Computed values

compound	case	theory	remark	average bond length for the stretching mode [angstrom]
amorphous SiO2 with 4.1 OH per nm²	band of the O-H stretch of hydrogen-bonded OH bonded to Si (one mode per cell) at the reacting site after the step O-H* + O-Si(nPr)Cl2* → (O)2Si(nPr)Cl* + HCl (earlier: Si(nPr)Cl3 binds at O-H and loses Cl as HCl), 1.5 nm² cell	DFT-PBEsol	one small patch, and a learned potential made the glass; the product may have lower forms	0.985